DFT results

Calculations on the ordered Ga<sub>1.5</sub>Al<sub>0.5</sub>O<sub>3</sub> (010) surface (space group P-1) (outermost layer 2 O, subsurface GaAlO<sub>2</sub>, from the bulk band edges) with r2SCAN yield a conduction band minimum below the vacuum level of 3.65 eV.
With r²SCAN+rVV10, we obtain for the SiAsSe<sub>3</sub> (0001) surface (space group R-3) (outermost layer 3 Se, subsurface Si, from the bulk band edges) a conduction band minimum below the vacuum level of 3.96 eV.
With r2SCAN, we obtain for the iron iodate (10-10) surface (space group P6<sub>3</sub>) (outermost layer O, subsurface O, I and O, from the bulk band edges) a conduction band minimum below the vacuum level of 6.12 eV.
Calculations on the (130) surface of CaFe3O5 (space group Cmcm) (ending in CaO over 2 O, from the bulk band edges) with HSE06 yield a conduction band minimum below the vacuum level of 2.14 eV.